Simulation summary

monolayer SnS in the SnS-type structure, at +1% biaxial strain, relaxed from a polar start; r²SCAN+rVV10 (remark: not checked against measurements); shortest Sn-S distance (Sn with 5 neighbors): 2.57 Å; longest Sn-S distance (Sn with 5 neighbors): 3.34 Å